{"compound": "Ba3MgTiWO9", "space_group": "P63mc", "method": "r2SCAN", "mean Bader charge (Ba) [e]": 1.61, "mean Bader charge (Mg) [e]": 1.77, "mean Bader charge (Ti) [e]": 2.24, "mean Bader charge (W) [e]": 3.07, "mean Bader charge (O) [e]": -1.32}